First-principles data

a free-standing (111) film of 5 cation layers cut from polar orthorhombic (Pca21) ZrO2, polar axis c, with 3 HCl taken up on each face per 46 Å² cell by LDA on r2SCAN+rVV10 geometries (remark: not checked against measurements) → energy of the crystal that it was cut from relative to the bulk monoclinic (P21/c) phase 40.1 meV per cation
substrate-free HfO₂ film 10 cation layers thick, cut parallel to the (112) plane of the tetragonal P42/nmc crystal, indices defined for lattice constants 3.6, 3.6, 5.2 Å, nothing adsorbed by one-shot HSE06 on r2SCAN+rVV10 orbitals and geometries (remark: not checked against measurements) → energy of the crystal that it was cut from relative to the bulk monoclinic (P21/c) phase 155.5 meV per cation
a free-standing (101) film of 5 cation layers cut from tetragonal (P42/nmc) Hf0.5Zr0.5O2, indexed on a 3.6 × 3.6 × 5.2 Å cell, Hf and Zr in alternate planes, with 1 × (3 O replaced by 2 N) on each face per 45 Å² cell by one-shot HSE06 on r2SCAN+rVV10 orbitals and geometries (remark: not checked against measurements) → energy of the crystal that it was cut from relative to the bulk monoclinic (P21/c) phase 125.9 meV per cation